{"compound": "Mo4SSe7", "space_group": "Cm", "method": "LDA", "remark": "doubtful", "electron effective mass [m0]": 0.53}
{"compound": "Al2PN", "space_group": "P-4m2", "method": "MACE-MPA-0 (machine-learned potential)", "formation enthalpy [eV/atom]": -0.8}
{"compound": "MoS2 (molybdenum disulfide)", "system": "two-dimensional (2D) nanosheet, in-plane εxx = εyy = +1.5%", "method": "REBO (force field)", "ΔE vs. the undeformed cell [meV/atom]": 7.929, "mean normal membrane stress (tension positive) [N/m]": 2.842}
{"compound": "CSiTi2", "space_group": "R-3m", "method": "GGA-PBE", "atomic volume [Å³/atom]": 13}
{"compound": "HfN6Zr5", "space_group": "P-6m2", "method": "r²SCAN", "a-axis length [Å]": 3.177, "c-axis lattice parameter [Å]": 16.44, "density ρ [g/cm^3]": 8.303, "mean nearest-neighbor separation [Å]": 2.285, "shortest bond length from Zr to its first coordination sphere [Å]": 2.290, "longest Zr bond length in the first coordination shell [Å]": 2.303}
{"compound": "FePdB2", "space_group": "Amm2", "method": "PET-OMat-S (machine-learned potential)", "remark": "without LO-TO splitting", "highest phonon wavenumber at q = 0 (without LO–TO splitting) [cm^-1]": 722}
{"compound": "hexagonal sodium phosphide", "space_group": "P6_3/mmc", "method": "GGA-PBEsol", "C33 [GPa]": 61.87, "C44 [GPa]": 11.25, "Poisson's ratio (Hill)": 0.253, "speed of sound (longitudinal, polycrystalline) [km s⁻¹]": 5.080, "isotropic aggregate VS [km s⁻¹]": 2.920, "elastic Debye temperature θD [K]": 339.1}
{"compound": "Ge2S2Sc2Te3", "space_group": "Cm", "system": "at 3 GPa", "method": "WC", "hole eff. mass (directional harmonic avg.) [m0]": 0.368}
{"compound": "Al2InN4Y", "space_group": "P4/mmm", "method": "GGA-PBE", "remark": "doubtful: it includes the strain energy of another functional's geometry", "formation enthalpy [eV/atom]": -0.6}
{"compound": "HfO4Sn", "space_group": "P-4m2", "method": "GGA-PBE", "atomic volume [Å³/atom]": 12}
{"compound": "Al2AsP", "space_group": "F-43m", "method": "GGA-PBEsol", "relative energy vs. P-4m2 ordering [meV/atom]": 1.455, "hole eff. mass (directional harmonic avg.) [m0]": 0.278}
{"compound": "CNNbW", "space_group": "P4/mmm", "method": "GGA-PBE", "DOS within ~0.2 eV of EF [states/eV per atom]": 0.553}
{"compound": "rutile vanadium dioxide", "space_group": "P4_2/mnm", "system": "biaxially strained by -2.4% in the (110) plane", "method": "LDA", "DOS within ~0.2 eV of EF [states/eV per atom]": 0.570, "spin polarisation of the electronic states near the Fermi level [%]": 50.17, "largest local magnetic moment (spin contribution) [μB]": 0.974}
{"compound": "BaSrTi2O6", "space_group": "P4/mmm", "system": "-2.4% uniaxial strain along [100]", "method": "RPBE", "remark": "doubtful", "hole eff. mass (directional harmonic avg.) [m0]": 1.189}
{"compound": "Ge5Si2Sn", "space_group": "R3m", "system": "biaxially strained by -0.75% in the (0001) plane", "method": "GFN1-xTB (tight binding)", "atomic volume [Å³/atom]": 24}
{"compound": "BaPbTiSnO6", "space_group": "F-43m", "system": "-1.2% uniaxial strain along [001]", "method": "HSEsol", "computed energy band gap [eV]": 4.3}